DFT results

PBEsol predicts that hafnium titanium nitride (Hf2Ti3N5) (R-3m, rhombohedral) has a DOS within ~0.2 eV of EF of 0.372 states/eV per atom. As measured, unstrained WO3 (P21/c) has an electron mass of 0.9 m_e (298 K, approximate value). r²SCAN gives WO3 (Cmcm) (-1% uniaxial strain along [100]) an electron effective mass m* of 0.37 m₀. r²SCAN gives a free-standing 2D crystal of GeBi2Te4 (in-plane εxx = εyy = +2%) a strain energy of 6.068 meV per atom and an avg. in-plane σ2D (tension > 0) of 1.996 N/m. AM05 predicts that B2 TiCu has a DOS within ~0.2 eV of EF of 1.750 states/eV per atom, a Fermi velocity averaged over the Fermi surface of 2.079 10⁵ m/s, a spin polarization near EF of 1.70 % and a maximum spin magnetic moment on a single atom of 0.189 Bohr magnetons. PBE+D3(BJ) predicts that WSSe (P63mc) (on the lattice of ReSSe) has a ⟨dNN⟩ of 2.436 Å and an avg. NN distance at the W site (6 neighbors) of 2.457 Å. PBE gives the Co-Pd compound Co4Pd (Cmcm, orthorhombic) a longest Co bond length in the first coordination shell of 2.974 Å. PBE gives WSiC2 (P3m1) (+2.4% biaxial strain in the (10-10) plane, other dimensions held) a ⟨dNN⟩ of 1.976 Å, a minimum first-shell distance around W of 2.061 Å and a longest W bond length in the first coordination shell of 2.167 Å. WC predicts that FeNi3ZnAl3 (P4mm) has a DOS within ~0.2 eV of EF of 0.646 states/eV per atom. PBEsol predicts that Sr2CuTl2O6 (Cmce) (-2.4% uniaxial strain along [010], other dimensions held) has a calculated bandgap of 0.00 eV. LDA predicts that a free-standing 2D crystal of Bi5SbSeTe8 has a calculated bandgap of 0.73 eV. PBE+D3(BJ) gives In4Ga4SSe7 (P3m1, trigonal) (-0.75% isotropic strain within the (0001) plane) a volume per atom of 26.2 Å^3/atom. PET-OMat-S (machine-learned potential) predicts that tantalum digermanide (TaGe2) (P6222, hexagonal) (uniaxial [0001] strain of -1.5%) has a strain energy of 3.399 meV per atom and a uniaxial tensile stress (negative in compression) of -4.377 GPa. PBE predicts that Ge7C (P-43m, cubic) has a calculated bandgap of 0.00 eV. HSE06@PBE predicts that indium gallium aluminum nitride (InGaAl2N4) (P-42m, tetragonal) (+4.5% isotropic strain within the (100) plane) has a calculated direct gap Eg,dir of 2.801 eV. PW91 predicts that the Co-Cu-Al compound CoCu3Al5 (P2/m, monoclinic) (P = 6 GPa) has a magnetic moment per atom of 0.00 μB/atom. PET-OMat-S (machine-learned potential) predicts that lithium calcium aluminum arsenide (LiCaAlAs2) (Pmmm, orthorhombic) has a minimum optical phonon frequency ω_min at the Γ point (imaginary modes negative) of 65.71 cm^-1.